DFT results

We ran SG4 on the neutral As vacancy (V(As)) in As2CuIn3Se2 in P-4m2, no. 115 (32-atom supercell, referenced to the pure elements) and found that its E_form is 2.06 eV.